Simulation summary

| Crystal | Space group | Functional | Remark | Result |
|---|---|---|---|---|
| NaCuNiF6 | #7 | r²SCAN+U | - | largest site-resolved magnetic moment 1.62 μ_B; μ_0M_s 0.00 T; energy gain of the FM state over the most stable alternative spin configuration -176 meV per magnetic atom |
| MnPtAs | #216 | DFT-r2SCAN | - | largest site-resolved magnetic moment 4.02 μ_B; μ_0M_s 0.89 T; magnitude of the spin polarization at the Fermi level 51 %; energy gain of the FM state over the most stable alternative spin configuration 108 meV per magnetic atom |
| RaOs2O6 | #83 | DFT-r2SCAN | the magnetic order is undecided | largest site-resolved magnetic moment 0.45 μ_B; μ_0M_s 0.00 T; magnitude of the spin polarization at the Fermi level 0.0 % |
| Li3TiCl6 | #10 | DFT-r2SCAN | - | largest site-resolved magnetic moment 0.73 μ_B; μ_0M_s 0.00 T; energy gain of the FM state over the most stable alternative spin configuration -11 meV per magnetic atom |
| CuV2S4 | #227 | DFT-PBE | - | largest site-resolved magnetic moment 1.14 μ_B; μ_0M_s 0.00 T; magnitude of the spin polarization at the Fermi level 0.0 %; energy gain of the FM state over the most stable alternative spin configuration -19 meV per magnetic atom |
| RbMn2CuP2 | P4/nmm | r²SCAN+rVV10 | - | largest site-resolved magnetic moment 3.75 μ_B; μ_0M_s 0.00 T; energy gain of the FM state over the most stable alternative spin configuration -472 meV per magnetic atom |
| B2 TaRu | - | DFT-r2SCAN | - | largest site-resolved magnetic moment 0.51 μ_B; μ_0M_s 0.20 T; magnitude of the spin polarization at the Fermi level 59 %; energy gain of the FM state over the most stable alternative spin configuration 5 meV per magnetic atom |
| Lu2Mn3O6 | #2 | r²SCAN+U | - | largest site-resolved magnetic moment 4.21 μ_B; μ_0M_s 0.00 T; energy gain of the FM state over the most stable alternative spin configuration -35 meV per magnetic atom |